{"formula": "SnTeSe4", "sg": "C2/m, No. 12", "xc": "r2SCAN+D3(BJ)", "formation energy per atom [eV atom⁻¹]": -0.21}
{"formula": "D019 Ti3In", "sg": "P63/mmc", "xc": "LAK", "formation energy per atom [eV atom⁻¹]": -0.13}
{"formula": "CrVZrN3", "sg": "P3m1, No. 156", "xc": "SOGGA11", "formation energy per atom [eV atom⁻¹]": -1.07}
{"formula": "TiTaMoCo", "sg": "F-43m, No. 216", "xc": "TM", "formation energy per atom [eV atom⁻¹]": -0.22}
{"formula": "Ca2ZrPbO6", "sg": "P21/c", "xc": "SevenNet-0 (machine-learned potential)", "formation energy per atom [eV atom⁻¹]": -2.52}
{"formula": "Ba2La2O5", "sg": "P4/mmm, No. 123", "xc": "r2SCAN meta-GGA", "formation energy per atom [eV atom⁻¹]": -3.16}
{"formula": "ordered Ba2GeN2BrI0.5Cl0.5", "sg": "P1, No. 1", "xc": "r2SCAN meta-GGA", "formation energy per atom [eV atom⁻¹]": -1.31}
{"formula": "Hf2VSi2", "sg": "P4/mbm, No. 127", "xc": "SCAN", "formation energy per atom [eV atom⁻¹]": -0.74}
{"formula": "vysotskite (PdS)", "sg": "P42/m", "experimental value": "formation enthalpy = -18 kcal/mol (298 K)", "xc": "SevenNet-l3i5 (machine-learned potential)", "formation energy per atom [eV atom⁻¹]": -0.36}
{"formula": "CuZn2P2O8", "sg": "P-1", "xc": "DFT (PBEsol)", "formation energy per atom [eV atom⁻¹]": -1.79}
{"formula": "B3Al5Sb7As", "sg": "R3m, No. 160", "xc": "mBEEF", "remark": "doubtful: it includes the strain energy of another functional's geometry", "formation energy per atom [eV atom⁻¹]": 0.07}
{"formula": "TaMoSi2C4", "sg": "P3m1, No. 156", "case": "P3m1-ordered, unlike-pair fraction 30%", "xc": "OFR2", "remark": "doubtful: it includes the strain energy of another functional's geometry", "formation energy per atom [eV atom⁻¹]": 0.11}
{"formula": "Ni2CoAuSe8", "sg": "C2/m, No. 12", "xc": "DFT-LDA", "remark": "doubtful: it includes the strain energy of another functional's geometry", "formation energy per atom [eV atom⁻¹]": -0.16}
{"formula": "Zr2SnSe6", "sg": "C2/m, No. 12", "xc": "r2SCAN+rVV10", "formation energy per atom [eV atom⁻¹]": -1.16}
{"formula": "TaO2", "sg": "I41/amd", "xc": "SevenNet-0 (machine-learned potential)", "formation energy per atom [eV atom⁻¹]": -2.62}
{"formula": "Ga2GeTe", "sg": "Pmn21, No. 31", "xc": "MACE-MPA-0 (machine-learned potential)", "formation energy per atom [eV atom⁻¹]": -0.15}
{"formula": "BiO2", "sg": "I41/amd, No. 141", "xc": "rSCAN", "remark": "doubtful: it includes the strain energy of another functional's geometry", "formation energy per atom [eV atom⁻¹]": -1.06}
{"formula": "ordered Zn0.5Cd0.5GeAs2", "sg": "P1, No. 1", "xc": "r2SCAN meta-GGA", "formation energy per atom [eV atom⁻¹]": -0.19}
{"formula": "Rb2MnBr4", "sg": "I4/mmm, No. 139", "xc": "DFT (PBEsol)", "remark": "not the ground state", "formation energy per atom [eV atom⁻¹]": -1.44}
{"formula": "TaPtS4", "sg": "P2/m, No. 10", "xc": "rev-vdW-DF2", "formation energy per atom [eV atom⁻¹]": -0.70}
{"formula": "As4SO7", "sg": "P-1, No. 2", "xc": "r2SCAN+D3(BJ)", "formation energy per atom [eV atom⁻¹]": -1.10}
{"formula": "Hf3CrN4", "sg": "R-3m, No. 166", "xc": "SevenNet-0 (machine-learned potential)", "formation energy per atom [eV atom⁻¹]": -1.43}
{"formula": "Sr2In6Ge", "sg": "P-3m1", "xc": "r2SCAN+SOC", "formation energy per atom [eV atom⁻¹]": -0.36}
{"formula": "MgBiF6", "sg": "C2/m, No. 12", "xc": "rev-vdW-DF2", "formation energy per atom [eV atom⁻¹]": -2.62}